First-principles data

With ωB97M(2)//PBE0-D3(BJ), we obtain for the gas-phase reaction ZnMe(OAc) → ZnMe + OAc (remark: not checked against measurements) a bond dissociation enthalpy at 298 K of 448.8 kJ mol⁻¹. With r2SCAN+rVV10, we obtain for the (111) surface of non-polar orthorhombic (Pbcn) Hf0.5Zr0.5O2 (bare, lowest termination found) (remark: not checked against measurements) a surface energy of 1.61 J/m². With r²SCAN, we obtain for silicon-site silver (Ag<sub>Si</sub>) in 4H-SiC (hexagonal Si site, spin moment 3 μB in charge state 0 and 2 μB in charge state -1) (remark: the spin is unsure) a generalized coordinate change ΔQ, charge states 0/-1 of 0.69 amu^½ Å and a largest atomic displacement between the 0 and -1 charge states of 0.04 Å. Calculations on the gas-phase dissociative electron attachment e⁻ + GaCl2(OtBu) → GaCl2 + OtBu⁻ with PBE0-D3(BJ)//ωB97X-D3(BJ) (remark: not checked against measurements) yield a 0 K thermochemical threshold energy of 1.89 eV.